First-principles data

Formula & Space group & Case & Theory & Remark & Result \\
\hline
pristine bixbyite Sc$_2$O$_3$(111) surface & - & ligand transfer O* + SF4 → O-SF3* + F*, which hands F to a top Sc atom (originally bonded to 5 O), 1.67 nm² cell & r2SCAN+rVV10 & the ligand ends on another atom & reaction ZPE change, ΔZPE_rxn (product minus separated reactants) 0.02 eV \\
tetragonal SrTiO$_3$ & - & Mo atom occupying a Ti lattice site (MoTi), charge +1, spin 1/2, about C1 symmetry, nucleus: O with 1 Mo at 1.86 Å, 1 Ti at 2.14 Å and 2 Sr at 2.69 to 2.73 Å, 1.86 Å from the atom with the most spin & HSE06 & some of the distortion may be the host's own & ¹⁷O A-tensor eigenvalue of smallest magnitude -0.21 MHz; principal component of A(¹⁷O) with the second-largest magnitude 4.64 MHz; ¹⁷O A-tensor eigenvalue of largest magnitude 4.80 MHz; A$_{iso}$^core(¹⁷O) -3.48 MHz \\
sapphire (Al$_2$O$_3$) & - & Ga-Zn pair (GaAl–ZnAl), charge +1, spin 1, about C1 symmetry, nucleus: O with 3 Al at 1.87 to 1.96 Å and 1 Zn at 1.92 Å, 2.76 Å from the atom with the most spin & PBEsol on HSE06 geometries & HSE06, which gave the structure, may spread the hole too far & isotropic ¹⁷O HFCC -7.25 MHz; ¹⁷O dipolar hyperfine coupling T (A∥ = a$_{iso}$ + 2T) -12.7 MHz; ¹⁷O quadrupolar coupling constant C$_Q$ -4.17 MHz; spin density integrated over the atom's Voronoi cell 0.156 electrons \\
monoclinic HfO$_2$ & P2$_1$/c, no. 14 & Mg-Cu pair (Mg$_{Hf}$–Cu$_{i}$), charge 0, spin 1/2, about C1 symmetry, nucleus: O with 1 Cu at 1.95 Å and 3 Hf at 2.14 to 2.22 Å, 1.95 Å from the atom with the most spin & HSE06 & - & local p-channel spin population (PAW-sphere projection) 0.069 electrons \\
amorphous indium gallium zinc oxide with an atomic ratio of In:Ga:Zn = 1:3:6 & - & O atom (bonded to 1 In, 1 Ga and 2 Zn; 3.85 Å from the defect) at interstitial H (charge -1; as a hydroxyl; nearest metals Zn at 2.3 Å, Zn at 2.5 Å, Ga at 2.6 Å, Ga at 2.6 Å and Zn at 2.7 Å) & r2SCAN & not checked against measurements; a learned potential made the glass; it may ionize in a larger cell; metals trap two of the electrons, and in HSE06 such forms are almost never as stable as charge +1; without the cell's charged background, about 0.2 eV higher per unit of positive charge; with the core hole its sign may differ & O 1s binding energy shift without final-state effects, relative to the O average in the defect-free film 0.56 eV; initial-state oxygen 1s core-electron binding energy minus that of the same atom without the defect -0.13 eV \\
amorphous indium gallium zinc oxide with an atomic ratio of In:Ga:Zn = 1:1:4 & - & Ga atom (bonded to 4 O; 3.83 Å from the defect) at an O vacancy with one H 4.2 Å away (charge -1; as H on metal; the missing O was bonded to 4 Zn; the metals nearest to the vacant site are Zn at 1.5 Å, Zn at 1.7 Å, In at 2.1 Å, Zn at 2.7 Å and Zn at 3.3 Å) & LAK on r2SCAN geometries & such values missed their lab check; a learned potential made the glass; it may ionize in a larger cell; metals trap two of the electrons, and in HSE06 such forms are almost never as stable as charge +1 & quadrupole interaction constant C_Q of the ⁷¹Ga nucleus -14.4 MHz \\
HfHCp(NH) adsorbed on Hf/N-terminated HfN(100) & - & - & rev-vdW-DF2 & - & r(Hf–H) within the adsorbate 1.93 Å; r(Hf–N) within the adsorbate 1.99 Å \\
Ta & Im$\bar{3}$m, no. 229 & randomly placed In atoms on Ta sites, 3.0 per 100 lattice sites & PBEsol & - & minimum In–In nearest-neighbor distance 2.98 Å; closest In···Ta contact 2.88 Å; minimum Ta–Ta nearest-neighbor distance 2.73 Å \\
α-cristobalite SiO$_2$(101) at a hydroxyl coverage of 4.9 nm⁻² (one OH per silanol Si) & - & reaction La-O-H* + Zr(NMe2)4 → La-O-Zr(NMe2)3* + HNMe2 (next cycle's ligand exchange; following O-H* + LaCp3 → O-La(C5H5)2* + CpH and then O-La(C5H5)2* + H2O → O-La(C5H5)(OH)* + CpH and then O-La(C5H5)(OH)* + H2O → O-La(OH)2* + CpH; the grafted La is bonded to two O and two OH of the surface), 1.63 nm² cell & RPBE//r2SCAN+rVV10 & not checked against measurements; the starting surface has a lower form & E(separated products) − E(separated reactants) -0.88 eV; relative energy of the adsorbed product state before desorption (separated reactants = 0) -1.28 eV; volatile by-product desorption energy 0.40 eV \\
Co_W substitutional defect at the coincidence-site interface of tetragonal-phase WSi$_2$(110) and Ti-terminated TiN(111) & - & one solute atom per 0.71 nm², matched at 4:9 surface cells, rotated by 0.2°, TiN strained by 1.2% and 0.4% & PBEsol & not checked against measurements; an idealized interface, with no sites tried inside the TiN & solute binding energy at the most stable site relative to a substitutional site in bulk WSi$_2$, negative if bound -2.09 eV \\
Si–Si bond cleavage in the silicon cluster model SiH$_2$(OH)-SiH$_3$ by OH⁻ in the presence of N(CH$_3$)$_4$⁺ in aqueous solution & - & 3 further explicit waters, etchant at 1 mol/L, its parts already together, associative path & LC-ωPBE-D3(BJ)/SMD//B3LYP-D4 & this method missed its lab check; the change with temperature is unreliable & common logarithm of the transition-state theory (TST) rate per bond per second with 1 molar pre-associated etchant at 80 °C 4.3 \\
the reactant complex of the gas-phase oxidative addition Ru(CO)4 + HF → RuHF(CO)4 & - & singlet & PBE0-D3(BJ)//ωB97X-D3(BJ) & not checked against measurements & ΔH_298 with respect to the isolated reactants -23.9 kJ mol⁻¹ \\
clean NiSi(010) (Pnma setting, b the shortest axis) & - & Hf atom (bonded to 4 N) of intact adsorbed Hf(NEtMe)4, coverage 0.44 per nm² & PBEsol ΔSCF on r2SCAN+rVV10 geometries & not checked against measurements; the thin slab distorts; the surface is metastable, as it has a lower form; less sure for a transition metal in a compound & core-level Hf 4f7/2 binding-energy shift (relative to Hf bonded to 4 N in gaseous Hf(NEtMe)4, after adding the adsorbate-free surface's work function) 0.98 eV \\
reaction SiH$_3$CH$_3$* → CH$_3$* + SiH$_3$* on Si/Ti-terminated C54-TiSi$_2$(131) (axes a < b < c) & - & - & rev-vdW-DF2 & not checked against measurements & reaction energy relative to isolated adsorbed species, without coadsorbate interactions -0.38 eV \\
Ga$_7$AlAs$_8$ & F$\bar{4}$3m, no. 216 & interstitial Ti atom (Ti$_{i}$), an ordered alloy & r2SCAN with HSE06 band edges & a lower state may be missing; spin-orbit coupling matters here, and is left out; less sure for a partly filled d or f shell & double donor level (2+/1+) above E$_v$ 0.49 eV; double donor level (2+/1+) below E$_c$ 1.00 eV \\
non-crystalline In-Zn oxide of metal composition In:Zn = 5:1 & - & O atom (bonded to 4 In; 3.32 Å from the defect) at an O vacancy holding one H (charge -1; as H on metal; the missing O was bonded to 3 In; nearest metals In at 1.7 Å, In at 2.0 Å, In at 2.3 Å, In at 2.9 Å and Zn at 3.4 Å) & LAK on r2SCAN geometries & such values missed their lab check; a learned potential made the glass; the structure isn't a minimum in HSE06; it may ionize in a larger cell; metals trap two of the electrons, and in HSE06 such forms are almost never as stable as charge +1 & ¹⁷O C_Q 2.66 MHz \\